Within GGA-PBEsol, hexagonal close-packed Zn (under an applied pressure of 2 GPa) is found to have a dilatation ΔV/V of -2.113 %.

Within GGA-PBEsol, 15R-SZn (under an applied pressure of 3 GPa) is found to have a dilatation ΔV/V of -3.449 %.

HfW3Mo2N6 [P-3m1] (at 16 GPa) was studied in GGA-PBEsol, where its dilatation ΔV/V equals -3.894 %.

Within GGA-PBEsol, rhombohedral AgLaO$_{2}$ [R$\bar{3}$m] (under an applied pressure of 5 GPa) is found to have a dilatation ΔV/V of -4.380 %.

tetragonal Br$_{5}$Na$_{2}$Rb$_{3}$ [I4/mmm] (under an applied pressure of 2 GPa) was studied in GGA-PBE, where its dilatation ΔV/V equals -11.01 %.

InGeSbTe4 [I-4m2] (at 2 GPa) was studied in GGA-PBEsol, where its dilatation ΔV/V equals -3.933 %.

Within GGA-PBE, gamma-ZrH [P42/mmc] (at 3 GPa) is found to have a dilatation ΔV/V of -2.478 %.

rhombohedral AuCl$_{6}$LiTa [R3] (under an applied pressure of 0.5 GPa) was studied in rev-vdW-DF2, where its dilatation ΔV/V equals -2.393 %.

Within GGA-PBEsol, trigonal C$_{8}$PbSi$_{7}$ [P3m1] (under an applied pressure of 10 GPa) is found to have a dilatation ΔV/V of -4.465 %.

Within r²SCAN, tetragonal CdH$_{2}$Li [P4/mmm] (under an applied pressure of 10 GPa) is found to have a dilatation ΔV/V of -14.77 %.

Within DFT-LDA, rhombohedral C$_{3}$Hf$_{2}$Pb$_{3}$Sn$_{2}$ [R3m] (under an applied pressure of 6 GPa) is found to have a dilatation ΔV/V of -5.466 %.

TaNb3N4 [P3m1] (at 9 GPa) was studied in DFT-LDA, where its dilatation ΔV/V equals -2.449 %.

Zr2Fe2AsI [R3m] (at 5 GPa) was studied in GGA-PBE, where its dilatation ΔV/V equals -3.351 %.

Within GGA-PBE, Ba2SrZr2SnO9 [P3m1] (at 4 GPa) is found to have a dilatation ΔV/V of -2.543 %.

Within r²SCAN, tetragonal AlLu$_{2}$O$_{6}$Sc [I4/m] (under an applied pressure of 4 GPa) is found to have a dilatation ΔV/V of -1.966 %.

Within GGA-PBEsol, Ga2Se3 [R-3c] (at 2 GPa) is found to have a dilatation ΔV/V of -2.505 %.

Within rev-vdW-DF2, hexagonal BiIW [P$\bar{6}$m2] (under an applied pressure of 2 GPa) is found to have a dilatation ΔV/V of -3.761 %.

rutile F$_{2}$Mg (under an applied pressure of 10 GPa) was studied in r²SCAN, where its dilatation ΔV/V equals -7.402 %.

Within DFT-LDA, rhombohedral Hf$_{2}$NiRuSi$_{2}$ [R$\bar{3}$m] (under an applied pressure of 1.5 GPa) is found to have a dilatation ΔV/V of -0.927 %.

Ti2Si3C5 [P3m1] (at 5 GPa) was studied in GGA-PBEsol, where its dilatation ΔV/V equals -2.391 %.

rhombohedral CGe$_{4}$PbSi$_{4}$ [R3m] (under an applied pressure of 6 GPa) was studied in rev-vdW-DF2, where its dilatation ΔV/V equals -8.916 %.

Within GGA-PBEsol, Bh CoPt (under an applied pressure of 6 GPa) is found to have a dilatation ΔV/V of -2.210 %.

tetragonal Cu$_{2}$Sc [I4/mmm] (under an applied pressure of 15 GPa) was studied in GGA-PBEsol, where its dilatation ΔV/V equals -9.905 %.

tetragonal CdO$_{2}$Sn [P4mm] (under an applied pressure of 6 GPa) was studied in PBE+D3(BJ), where its dilatation ΔV/V equals -12.91 %.

Within GGA-PBEsol, tetragonal HfLa$_{2}$MnO$_{6}$ [P4/mmm] (under an applied pressure of 6 GPa) is found to have a dilatation ΔV/V of -3.083 %.

tetragonal AlLa$_{2}$MnO$_{6}$ [P4/mmm] (under an applied pressure of 8 GPa) was studied in GGA-PBE, where its dilatation ΔV/V equals -3.916 %.

Within GGA-PBE, CrFeCuGa [P4mm] (at 8 GPa) is found to have a dilatation ΔV/V of -6.004 %.

Within GGA-PBEsol, hexagonal B$_{2}$Hf (under an applied pressure of 12 GPa) is found to have a dilatation ΔV/V of -4.116 %.

tetragonal CaO$_{2}$OsSe [P4/mmm] (under an applied pressure of 12 GPa) was studied in GGA-PBE, where its dilatation ΔV/V equals -10.20 %.

Li5Cl4Br [I4/mmm] (at 16 GPa) was studied in GGA-PBEsol, where its dilatation ΔV/V equals -23.53 %.

rhombohedral GaO$_{6}$Sc$_{3}$ [R3] (under an applied pressure of 5 GPa) was studied in GGA-PBEsol, where its dilatation ΔV/V equals -3.046 %.

tetragonal AgC$_{2}$ZnZr [I$\bar{4}$m2] (under an applied pressure of 1.5 GPa) was studied in GGA-PBE, where its dilatation ΔV/V equals -1.567 %.